Q: What does transition-state theory on ωB97M-V//r2SCAN+rVV10 give for the reaction [C4H9O3P]H* + Mo(NtBu)2(NMe2)2 → [C4H9O3P]Mo(NtBu)2(NMe2)* + HNMe2 (Mo(NtBu)2(NMe2)2 = bis(tert-butylimido)bis(dimethylamido)molybdenum) at a full inhibitor layer of butylphosphonic acid (bound by BuPO3H2 + OH* → PC4H10O3* + H2O; 3.4 per nm²), less one molecule per cell, on amorphous SiO2 with 4.1 OH per nm² (1.45 nm² cell, gas at 10 Pa) (remark: not checked against measurements; a chelated product may be lower; one patch of a glass that a learned potential made; the slab has a lower form; with estimated vibrations)?
A: The E_a,des of the gaseous product at 250 °C (Arrhenius) is 1.23 eV and the log10 k in s⁻¹ for the product desorption step at 250 °C is 7.7.

Task: estimate the DD-PBE0 on HSE06 geometries result for a nitrogen–hydrogen defect pair (N_i–H_i) in AlN (aluminium nitride) (charge +1, spin 1/2, about C1 symmetry, nucleus: Al with 4 N at 1.84 to 1.88 Å, 1.86 Å from the atom with the most spin) (remark: the isotropic part lacks core polarization).
Answer: ²⁷Al isotropic hyperfine coupling constant -22.2 MHz and b(²⁷Al) = (A_∥ − A_iso)/2 0.50 MHz

Q: What does scalar-relativistic PBE0 give for an isolated neutral Zr–Pt atom pair (lowest electronic state found, head-on collision, by centre-of-mass energy) (remark: not checked against measurements)?
A: The apsis of the collision at 300 eV is 0.953 Å, the apsis of the collision at 1000 eV is 0.720 Å and the apsis of the collision at 3000 eV is 0.527 Å.

Q: What does RPBE + transition-state theory with r2SCAN vibrations give for CaSi2 (R-3m) (0.2 at.% excess Ca) (remark: the same calculation in r2SCAN missed its lab check on diffusion in compounds; a lower path may exist)?
A: The E_a(D_f.u., ∥ c, 300 °C) for net transport of whole formula units, non-tracer is 4.95 eV, the log10[D_f.u. (cm² s⁻¹)] for net mass transport, not tracer diffusion, at 100 °C, ∥ c is -62.7, the log10[D_f.u. (cm² s⁻¹)] for net mass transport, not tracer diffusion, at 300 °C, ∥ c is -40.2 and the log10[D_f.u. (cm² s⁻¹)] for net mass transport, not tracer diffusion, at 400 °C, ∥ c is -33.5.

Q: What does rev-vdW-DF2 give for an ordered monolayer of the carboxylic acid C11H5F17O2 (R-COOH → RCOO* + H*, R = 1H,1H,2H,2H-perfluorodecyl, H* on a surface anion) on pristine (001) facet of monoclinic-phase HfO2 (1.9 molecules per nm², 1 per cell) (remark: includes a rearrangement of the surface)?
A: The n(gauche) for the tail bonds is 0 per cell, the mean number of surface anchoring bonds is 2 per molecule and the mean d(O_mol–Hf_surf) is 2.17 Å.

Q: What does rev-vdW-DF2//r2SCAN+rVV10 give for the etch step (*C)3Si(OH) + HF(g) + H2O(g) → (*C)2SiF(OH) + *CH + H2O(g) (HF breaking the Si-C back bond, with H2O as the proton's relay) on 4H-SiC(0001) surface with each topmost Si atom capped by one OH (0.98 nm² cell) (remark: not checked against measurements; a better way to the gas may need less; on the hexagonally stacked one of this polytype's two terraces)?
A: The E_des of the gaseous product is 0.41 eV.

Task: estimate the hybrid DFT (HSE06) result for bismuth on the hafnium site in HfSiO4 (hafnium orthosilicate) (I41/amd, no. 141) (remark: a charge may not be stable; this method missed its lab check on levels).
Answer: FWHM at room temperature of the luminescence from electron capture by a centre of charge 0 0.74 eV

Task: estimate the transition-state theory on rev-vdW-DF2//r2SCAN+rVV10 result for the reaction Sn (second layer) + Si (top layer) → Sn (top layer) + Si (second layer) (direct exchange between the top two layers; the two bonded atoms swap places directly, with no adatom or vacancy to help) on H-covered Si(001)-2×1, strained by +1.5% in its plane (2.44 nm² cell) (remark: not checked against measurements).
Answer: log10 of the rate coefficient for crossing the barrier, in s⁻¹, at 400 °C -4.1, log10 of the rate coefficient for crossing the barrier, in s⁻¹, at 600 °C 0.2, log10 of the rate coefficient for crossing the barrier, in s⁻¹, at 800 °C 2.8 and log10 of the rate coefficient for crossing the barrier, in s⁻¹, at 1000 °C 4.7

Task: estimate the ωB97M-V/SMD//B3LYP-D4 result for the Zn-O bond-breaking reaction between HF and Zn(OH)(H2O)2-OGa(OH)2(H2O) in water (model cluster for oxides of In, Ga, Zn or Sn, including IGZO and ITO) (3 further explicit waters, etchant at 1 mol/L, a path on which the metal first binds the new group) (remark: this method missed its lab check; includes the metal's uptake of water; the metal may hold too few waters; forms with a further bridge, which can be much lower, were left out).
Answer: relative Gibbs energy of the pre-reactive complex (25 °C, separated reactants as zero) -23.1 kJ/mol, Gibbs energy of activation Δ‡G for TS1 measured from the isolated reactants (formation of the Zn-F bond, 25 °C) -10.4 kJ/mol, free energy at 25 °C of the intermediate with the bond unbroken and a new non-aqua ligand on the metal centre, relative to the isolated reactants -31.7 kJ/mol, Gibbs free energy of TS2 (Zn–O bond cleavage) relative to the separated reactants at 25 °C -8.2 kJ/mol and ΔG(separated reactants → product complex) at 25 °C -25.2 kJ/mol

Task: estimate the LAK ΔSCF on r2SCAN geometries result for an O atom (of a hydroxyl; neighbours Zn at 1.97 Å (which has 4 O), In at 2.12 Å (4 O), In at 2.49 Å (6 O); H at 0.975 Å; 0.97 Å from the defect) at interstitial H (charge +1; as a hydroxyl; nearest metals Zn at 2.4 Å, In at 2.6 Å, In at 2.9 Å, In at 3.1 Å and Ga at 3.2 Å) in underdense amorphous InGaZnO4 of density 5.24 g/cm³ (remark: a learned potential made the glass; without the cell's charged background, about 0.2 eV higher per unit of positive charge).
Answer: XPS chemical shift ΔE_b of the O 1s level relative to its mean in the defect-free film 2.06 eV

Task: estimate the r2SCAN (VASP) result for interstitial Pd atom at an intrinsic stacking fault (ISF) on (111) in Si (elemental silicon) (Fd-3m, no. 227) (charge 0, relative to its lowest site in the bulk) (remark: not checked against measurements).
Answer: site energy at 0.1 Å from the fault center with 6 Si neighbors -0.140 eV, site energy at 1.6 Å from the fault center with 8 Si neighbors 0.037 eV, site energy at 1.6 Å from the fault center with 6 Si neighbors 0.056 eV, site energy at 2.7 Å from the fault center with 6 Si neighbors -0.058 eV and site energy at 11.4 Å from the fault center with 4 Si neighbors 0.001 eV

Task: estimate the r2SCAN-D4//ωB97X-D3(BJ) result for the gas-phase dissociation PbF3 → PbF2 + F (remark: not checked against measurements).
Answer: D_0 1.72 eV

Task: estimate the B2GP-PLYP-D3(BJ)//ωB97X-D3(BJ) result for the gas-phase dissociative ionization e⁻ + PI3 → PI2⁺ + I + 2 e⁻ (remark: not checked against measurements).
Answer: thermodynamic threshold (T = 0 K) 9.91 eV

Q: What does rev-vdW-DF2 give for CHNC* → CH* + CN* on Ru(10-11) (remark: this method missed its lab check)?
A: The activation barrier relative to the adsorbed reactant is 0.33 eV.

Task: estimate the rev-vdW-DF2 result for an adlayer of atomic Br on Si-terminated NbSi2(10-12) (1.53 nm² cell).
Answer: Φ at 0.7 adsorbates per nm² 4.88 eV, adsorbate Bader charge, averaged over the adlayer, at 0.7 adsorbates/nm² -0.58 e, Φ at 2.6 adsorbates per nm² 4.68 eV, adsorbate Bader charge, averaged over the adlayer, at 2.6 adsorbates/nm² -0.57 e, Φ at 3.9 adsorbates per nm² 4.58 eV and adsorbate Bader charge, averaged over the adlayer, at 3.9 adsorbates/nm² -0.57 e

Task: estimate the r2SCAN-D4//ωB97X-D3(BJ) result for gaseous GaMe2(NCO) (name: (isocyanato)dimethylgallium) (remark: not checked against measurements).
Answer: vertical ionization energy 9.39 eV, ionization energy (adiabatic) 9.10 eV, EA (adiabatic) 0.61 eV and VDE of the anion 1.61 eV

Task: estimate the PW6B95-D3(BJ)//ωB97X-D3(BJ) result for the gas-phase reaction Hf(MeCp)2(CH3)2 + Si(NH2)4 → Hf(NHSi(NH2)3)(MeCp)(CH3)2 + MeCpH (second reactant: a molecular model of an amino group; surface modeled: silicon nitride; MeCpH: 1-methylcyclopentadiene) (remark: not checked against measurements; another of the model's groups binds in the highest saddle, which may lie too low).
Answer: enthalpy barrier at 298 K with respect to the free reactants on the singlet potential energy surface 90.8 kJ/mol

Q: What does HSE06 on r2SCAN geometries give for an In atom (neighbours O at 2.00, 2.09, 2.10 and 2.11 Å; nearest metal Zn at 3.15 Å; 2.5 Å from the defect) at an O vacancy (charge +1; the missing O was bonded to 1 In, 1 Ga and 2 Zn; nearest metals Ga at 1.8 Å, Zn at 2.2 Å, In at 2.5 Å, Zn at 2.6 Å and Zn at 3.2 Å) in amorphous In-Ga-Zn oxide (In:Ga:Zn = 1:1:4) (remark: a learned potential made the glass; this form is never the stable one in HSE06)?
A: The atomic s spin population ρ_s in the PAW sphere is 0.002 electrons, the α minus β p-electron population in the atom's PAW sphere is 0.001 electrons and the n_d↑ − n_d↓ in the atom's PAW sphere is 0.002 electrons.

Q: What does r2SCAN + dilute-defect thermodynamics give for antisite aluminum on the vanadium sublattice in Al3V (vanadium trialuminide) (I4/mmm, no. 139) (D022 structure) (remark: not checked against measurements; uses lower magnetic states in which it wasn't relaxed)?
A: The apparent defect formation energy at 300 °C, stoichiometric composition is 2.09 eV, the apparent activation energy of defect formation at 300 °C for a 0.2 at.% Al excess is 0.27 eV and the apparent activation energy of defect formation at 300 °C for a 0.2 at.% V excess is 3.45 eV.

Q: What does DFT (r2SCAN) give for a Ga atom (bonded to 5 O; 3.84 Å from the defect) at interstitial H (charge -1; as H on metal; nearest metals Ga at 1.8 Å, Zn at 1.9 Å, In at 2.0 Å, Ga at 3.3 Å and Zn at 3.7 Å) in amorphous oxide with a metal composition of In:Ga:Zn = 2:2:1 (remark: not checked against measurements; a learned potential made the glass; usually not the lowest form at this charge; without the cell's charged background, about 0.2 eV higher per unit of positive charge; with the core hole its sign may differ)?
A: The Ga 1s binding energy shift in the initial-state approximation, relative to the Ga mean in the pristine film is 0.07 eV and the initial-state Ga 1s core-level shift (CLS) from the same atom's binding energy in the pristine structure is -0.03 eV.

Task: estimate the optB88-vdW//rev-vdW-DF2 result for the reaction Ni(acac)2* → Ni(acac)* + acac* on Ni/Si-terminated NiSi(111) (acac: acetylacetonate) (remark: the same calculation in rev-vdW-DF2 missed its lab check; DFT didn't follow the whole path).
Answer: transition-state energy relative to the gas-phase reactant -2.58 eV

Task: estimate the r2SCAN-D4/SMD//B3LYP-D4 result for the aqueous cleavage of the Y-O bond of YCl2(H2O)-OY(OH)2(H2O) (a cluster model of Y2O3) by H2O2 (keeping its O-O bond) (3 further explicit waters, etchant at 1 mol/L, an alternative to the lowest path found, a path on which the metal first binds the new group) (remark: this method missed its lab check; rough, as a constrained structure stands in for a saddle; the metal has fewer neighbors than in many solids, so may react far more easily than its film; the metal may hold too few waters; ωB97M-V's barriers on metals are below measured ones; forms with a further bridge, which can be much lower, were left out).
Answer: free energy of activation ΔG_act (25 °C, max. rise from reactants or any prior minimum) 41.8 kJ/mol

Task: estimate the r2SCAN+rVV10 result for the Cu monomer on W(110) with a quarter of the first-layer atoms replaced by Pd (remark: the added element's arrangement is assumed).
Answer: shortest adatom–W bond length at the global-minimum site 2.51 Å, z_ad − z_top(clean) at the lowest-energy site 1.72 Å, net Bader charge at the lowest-energy adsorption site -0.21 e and unsigned Hirshfeld spin moment of the adatom in its ground-state adsorption site 0.00 μB

Q: What does DFT (r2SCAN) give for an O atom (bonded to 1 In and 2 Ga; 3.53 Å from the defect) at an O vacancy (charge +2; the missing O was bonded to 2 In, 1 Ga and 1 Zn; nearest metals Zn at 2.5 Å, In at 2.8 Å, Ga at 2.8 Å, In at 3.3 Å and In at 3.5 Å) in amorphous oxide with a metal composition of In:Ga:Zn = 3:2:1 (remark: such values missed their lab check; a learned potential made the glass; includes a lasting rearrangement of the glass)?
A: The ¹⁷O C_Q is 5.25 MHz and the quadrupolar asymmetry parameter η_Q is 0.16.

Q: What does CCSD(T)//PBE0-D3(BJ) give for the gas-phase reaction Hf(MeCp)2Me(OMe) + NH3 → Hf(MeCp)Me(NH2)(OMe) + MeCpH (remark: not checked against measurements)?
A: The heat of reaction at 298 K (ΔH, negative if exothermic) is 69.6 kJ/mol.

Task: estimate the ωB97M-V//ωB97X-D3(BJ) result for the gas-phase dissociative ionization e⁻ + Al(CH2tBu)Cl2 → AlCl2⁺ + CH2tBu + 2 e⁻ (remark: not checked against measurements).
Answer: thermodynamic threshold (T = 0 K) 11.28 eV

Task: estimate the r2SCAN+rVV10//rev-vdW-DF2 result for the reaction HCN* → CH* + N* on Co/Si-terminated CoSi2(110) (remark: not checked against measurements).
Answer: reaction energy for separately adsorbed reactants and products -0.38 eV

Q: What does DFT (r2SCAN) give for an oxygen–oxygen defect pair (O_i–O_i) in Ge (germanium) (at the measured lattice, charge 0)?
A: The mean Bader charge per atom for 2 Ge atoms lying 4.1 Å from the defect center is 0.04 e, the mean Bader charge per atom for 2 Ge atoms lying 4.2 Å from the defect center is 0.00 e, the mean Bader charge per atom for 2 Ge atoms lying 4.4 Å from the defect center is 0.04 e and the net Bader charge of one germanium atom located 5.7 Å from the centre of the defect is -0.02 e.

Q: What does ωB97M-V//ωB97X-D3(BJ) give for Ti(CF3)Cl3⁻(g) → TiCl3⁻(g) + CF3(g) (remark: not checked against measurements)?
A: The dissociation energy (T = 0 K) is 3.01 eV.

Task: estimate the HSE06 on r2SCAN geometries result for Si (Fd-3m) with In on 1.56% of the Si sites (7.7×10²⁰ cm⁻³) (periodic array of neutral dopants, at the undoped r2SCAN lattice, no spin-orbit coupling) (remark: not checked against measurements).
Answer: E_F depth below E_V (undoped host in the RBA, same hole density p) 0.254 eV and electronic density of states at E_F from the undoped band structure, held rigid with the same number of valence band holes 4.7e+21 per eV per cm³

Q: What does r2SCAN-D4//ωB97X-D3(BJ) give for the gas-phase ligand exchange In(CH3)3 + Si2H6 → InH(CH3)2 + CH3SiH2SiH3 (remark: not checked against measurements)?
A: The heat of reaction ΔH at 298 K is -21.1 kJ/mol.

Q: What does LAK on r2SCAN geometries give for C-doped InP (F-43m, 6.1×10²⁰ cm⁻³, 3.12% of In sites substituted) (periodic array of neutral dopants, at the undoped r2SCAN+rVV10 lattice, site symmetry 3m, no spin-orbit coupling) (remark: not checked against measurements; another form is close in energy, and other methods may prefer it)?
A: The ΔE on doping, lowest split VBM level (majority spin) is -0.026 eV, the spectral weight of the lowest component of the split valence band maximum in the majority-spin channel is 70 %, the doping-induced energy shift of the second-lowest VBM sublevel, majority spin is 0.431 eV and the share of the valence-band-edge spectral weight in its second-lowest split component (majority spin) is 17 %.